Calculated properties

Crystal, System, Method, Remark, "250 °C desorption rate constant of the gaseous product, as log10(k/s⁻¹)", log10 of the reactive sticking coefficient at 250 °C
amorphous SiO2 with 4.1 OH per 100 Å² of surface, "reaction O-H* + HfCl4 → O-HfCl3* + HCl at a full inhibitor layer of 2,2,6,6-tetramethyl-3,5-heptanedione (enol) (bound by Hthd + OH* → C11H19O2* + H2O; 1.4 per nm²), less one molecule per cell,, 1.45 nm² cell, gas at 10 Pa", transition-state theory on r²SCAN+rVV10, not checked against measurements; one patch of a glass that a learned potential made; the slab has a lower form; with estimated vibrations, 12.7, 0.0